Simulation summary

At the r2SCAN+U level, ScMoO2 [C2/c] shows a free path beyond which half of the heat is carried at 300 K by the Boltzmann equation in r2SCAN+U of 87.7 nm and a share of the heat-carrying phonons' scattering that is by four-phonon collisions at 300 K by the Boltzmann equation in r2SCAN+U of 8.0 %. At the r2SCAN+U level, NaV(HAsO4)(AsO4) [Pc] shows a free path beyond which half of the heat is carried at 300 K by the Boltzmann equation in r2SCAN+U of 13.9 nm and a share of the heat-carrying phonons' scattering that is by four-phonon collisions at 300 K by the Boltzmann equation in r2SCAN+U of 16.0 %. According to r2SCAN+U, Ra2CrNbO6 [P6_3/mmc] has a free path beyond which half of the heat is carried at 300 K by the Boltzmann equation in r2SCAN+U of 69.6 nm and a share of the heat-carrying phonons' scattering that is by four-phonon collisions at 300 K by the Boltzmann equation in r2SCAN+U of 4.5 %. According to r2SCAN+U, ZnNi9O10 [P-1] has a free path beyond which half of the heat is carried at 300 K by the Boltzmann equation in r2SCAN+U of 89.2 nm and a share of the heat-carrying phonons' scattering that is by four-phonon collisions in r2SCAN+U at 300 K of 5.85 %. At the r2SCAN+U level, iron pyroborate [P-1] shows a free path beyond which half of the heat is carried at 300 K by the Boltzmann equation in r2SCAN+U of 22.4 nm and a share of the heat-carrying phonons' scattering that is by four-phonon collisions at 300 K by the Boltzmann equation in r2SCAN+U of 11.5 %. According to r2SCAN+U, dicalcium cuprate [Immm] has a free path beyond which half of the heat is carried at 300 K by the Boltzmann equation in r2SCAN+U of 17.9 nm and a share of the heat-carrying phonons' scattering that is by four-phonon collisions at 300 K by the Boltzmann equation in r2SCAN+U of 8.6 %. At the r2SCAN+U level, Mg30MnCrO32 [P4/mmm] shows a free path beyond which half of the heat is carried at 300 K by the Boltzmann equation in r2SCAN+U of 321.8 nm and a share of the heat-carrying phonons' scattering that is by four-phonon collisions at 300 K by the Boltzmann equation in r2SCAN+U of 3.0 %. According to r2SCAN+U, FeV2O6 [C2/c] has a free path beyond which half of the heat is carried at 300 K by the Boltzmann equation in r2SCAN+U of 4.2 nm and a share of the heat-carrying phonons' scattering that is by four-phonon collisions at 300 K by the Boltzmann equation in r2SCAN+U of 21.8 %.